Crystal & Symmetry & System & Theory & Remark & CBM effective mass [m₀] \\
\hline
SrCaAuP & Cm & - & r2SCAN+rVV10 & doubtful & 0.46 \\
Y₂STeSe & Cm, no. 8 & - & r2SCAN+rVV10 & doubtful & 0.64 \\
BeCdGe$_2$As$_4$ & I-4 & - & WC & doubtful: the gap is so narrow that the bands may be inverted & 0.03 \\
Hg$_2$TeO$_4$ & P2/c & - & r2SCAN+D3(BJ) & - & 0.22 \\
TlSbF$_6$ & C2/m & - & LDA & doubtful & 0.99 \\
CuS$_2$C$_2$O$_6$F$_6$ & P-1 & atomically thin sheet, 2 layers thick & r2SCAN+D4 & doubtful & 3.62 \\
zircon-type ScVO$_4$ & - & - & TASK & - & 1.15 \\
SnLaBiPbO6 & R3 & - & r2SCAN & - & 0.73 \\